Task: estimate the PBE0 result for Sc2Ti2O7 (space group C2/m).
Answer: ε∞ 3.92, min ω_opt(Γ) 113 cm⁻¹ and highest Γ-point phonon frequency including LO–TO splitting 1015 cm⁻¹

Task: estimate the r2SCAN result for orthorhombic zinc germanium nitride.
Answer: ε∞ 5.52, min ω_opt(Γ) 131 cm⁻¹, highest Γ-point phonon frequency including LO–TO splitting 822 cm⁻¹ and mean wavenumber of the polar vibrational modes 450 cm⁻¹

Task: estimate the r2SCAN result for Ca3InN3 (space group P6_3/m).
Answer: ε∞ 6.66, min ω_opt(Γ) 71 cm⁻¹, highest Γ-point phonon frequency including LO–TO splitting 621 cm⁻¹, lowest polar phonon frequency 168 cm⁻¹ and static birefringence 0.272

Q: What does r2SCANh give for Ge2SiS6 (space group Ibam)?
A: The ε∞ is 5.04, the min ω_opt(Γ) is -29 cm⁻¹ and the highest Γ-point phonon frequency including LO–TO splitting is 623 cm⁻¹.

Task: estimate the HSE06, on the structure from r2SCAN result for monoclinic Gd2MoO6.
Answer: ε∞ 4.21

Q: What does r2SCANh give for LBO (lithium triborate)?
A: The ε∞ is 2.52, the min ω_opt(Γ) is 115 cm⁻¹ and the highest Γ-point phonon frequency including LO–TO splitting is 1587 cm⁻¹.

Q: What does r2SCAN0 give for YSnF7 (space group P21)?
A: The ε∞ is 2.03, the min ω_opt(Γ) is 29 cm⁻¹ and the highest Γ-point phonon frequency including LO–TO splitting is 668 cm⁻¹.

Task: estimate the r2SCAN result for ScInSe2 (space group R-3m).
Answer: ε∞ 10.78

Q: What does HSE06, on the structure from r2SCAN give for beta-gadolinium molybdate (space group P-42_1m)?
A: The ε∞ is 3.13.

Q: What does r2SCAN give for Mg5Te4S (space group I-4m2)?
A: The ε∞ is 4.83.

Q: What does r2SCAN give for CuSc5S8 (space group F-43m)?
A: The ε∞ is 7.31, the min ω_opt(Γ) is 98 cm⁻¹, the highest Γ-point phonon frequency including LO–TO splitting is 406 cm⁻¹ and the mean wavenumber of the polar vibrational modes is 237 cm⁻¹.

Task: estimate the r2SCAN0 result for In4SnSe4 (space group Pa-3).
Answer: ε∞ 7.71, min ω_opt(Γ) 38 cm⁻¹ and highest Γ-point phonon frequency including LO–TO splitting 230 cm⁻¹

Task: estimate the r2SCAN result for Ba4Nb2O9 (space group P-3c1).
Answer: ε∞ 3.96, min ω_opt(Γ) 41 cm⁻¹ and highest Γ-point phonon frequency including LO–TO splitting 730 cm⁻¹

Task: estimate the HSE06 result for SrGaAsO (space group P63mc).
Answer: ε∞ 6.72, min ω_opt(Γ) 53 cm⁻¹ and highest Γ-point phonon frequency including LO–TO splitting 650 cm⁻¹

Q: What does HSE06 give for SrCu2O2 (space group I4_1/amd)?
A: The ε∞ is 4.75, the min ω_opt(Γ) is 68 cm⁻¹ and the highest Γ-point phonon frequency including LO–TO splitting is 651 cm⁻¹.

Q: What does HSE06, on the structure from r2SCAN+rVV10 give for Gd3FeO6 (space group Cmc2_1)?
A: The ε∞ is 4.08.

Task: estimate the r2SCANh result for HgSc2O4 (space group Fd-3m).
Answer: ε∞ 4.55, min ω_opt(Γ) 81 cm⁻¹ and highest Γ-point phonon frequency including LO–TO splitting 646 cm⁻¹

Q: What does HSE06+D3 give for LaOSe (space group Cmce)?
A: The ε∞ is 6.34, the min ω_opt(Γ) is 60 cm⁻¹ and the highest Γ-point phonon frequency including LO–TO splitting is 512 cm⁻¹.

Task: estimate the r2SCAN result for Ti2ON2 (space group P1).
Answer: ε∞ 9.98, min ω_opt(Γ) 154 cm⁻¹, highest Γ-point phonon frequency including LO–TO splitting 816 cm⁻¹ and mean wavenumber of the polar vibrational modes 256 cm⁻¹

Task: estimate the r2SCAN result for β-Al2TiO5 (space group Cmcm).
Answer: ε∞ 3.85, min ω_opt(Γ) 167 cm⁻¹ and highest Γ-point phonon frequency including LO–TO splitting 957 cm⁻¹

Task: estimate the r2SCANh result for GaSb3O6 (space group Cmc21).
Answer: ε∞ 4.32, min ω_opt(Γ) -112 cm⁻¹ and highest Γ-point phonon frequency including LO–TO splitting 818 cm⁻¹

Q: What does HSE06, on the structure from r2SCAN give for Ba2LaRuO6 (space group C2/m)?
A: The ε∞ is 4.99.

Task: estimate the r2SCAN+U result for SrZnV2O7 (space group P2_1/c).
Answer: ε∞ 3.76, min ω_opt(Γ) 41 cm⁻¹, highest Γ-point phonon frequency including LO–TO splitting 1002 cm⁻¹, lowest polar phonon frequency 41 cm⁻¹ and static birefringence 0.507

Task: estimate the HSE06, on the structure from r2SCAN+U result for Ba2Mn(OH)6 (space group P2_1/c).
Answer: ε∞ 2.94